Computed values

BeHgCuSe$_{3}$ (Imm2), on the lattice of BeHgCuS3; r2SCAN (remark: doubtful: the result may have an error that comes from the set-up or the analysis); mean distance from the Se site to its first shell of neighbours 2.268 Å
C$_{16}$H$_{8}$F$_{2}$N$_{2}$Se$_{2}$ (P2$_{1}$/c); rVV10; mean distance from the Se site to its first shell of neighbours 1.891 Å